First-principles data

Nb2RuCu in Fm-3m / GGA-PBEsol (remark: without LO-TO splitting) / highest-frequency Γ mode without LO–TO splitting: 169 cm⁻¹
SnRhZrLi in F-43m / BEEF-vdW (remark: without LO-TO splitting) / highest-frequency Γ mode without LO–TO splitting: 413 cm⁻¹